Computed values

Compound; System; Theory; Remark; Result
free-standing (011) slab of polar orthorhombic (Pca21) HfO2 with 12 cation layers; bulk polarization along c, pristine surfaces; one-shot HSE06 on r²SCAN+rVV10 orbitals and geometries; "this method missed its lab check; it may have no barrier to the lower form; only metastable; the k-mesh can miss a band edge"; "bulk-referenced ionization potential of the positively polarized surface 5.95 eV; ionisation energy from the bulk band edge (polarisation's negative face) 8.98 eV"
M-phase (P21/c) ZrO2 (010) film with 8 layers of metal ions and vacuum on both sides; zero adsorbate coverage; one-shot HSE06 on r²SCAN+rVV10 orbitals and geometries; "not checked against measurements; the k-mesh can miss a band edge"; "ionisation energy I (mean of top and bottom faces) 8.85 eV; average electron affinity (EA) of the top and bottom surfaces 3.71 eV; computed VBM–CBM gap (counting any surface states) 5.14 eV"
free-standing (101) slab of polar orthorhombic (Pca21) Hf0.5Zr0.5O2 with 8 cation layers; polar direction c, Hf/Zr/Hf/Zr plane sequence, per 37 Å² cell the positive face gains 1 Cl⁻ and the negative face an equal number of H⁺; HSE06 on r²SCAN+rVV10 geometries; "this method missed its lab check; sensitive to the arrangement of H; the k-mesh can miss a band edge"; "bulk-referenced ionization potential of the positively polarized surface 8.18 eV; ionisation energy from the bulk band edge (polarisation's negative face) 6.72 eV"